DFT results

Sr2CoAl2O6 (No. 12) by PBEsol -> magnetic moment 0.27 μ_B/atom
Al3CoNi (No. 156) by PET-OMat-S (machine-learned potential) -> single-crystal elastic constant C44 79.05 GPa, Poisson's ratio ν_H in the Hill approximation 0.258, polycrystalline P-wave velocity 7.052 km/s, transverse sound velocity v_t of the polycrystalline aggregate 4.030 km/s, θ_D from elastic constants 556.9 K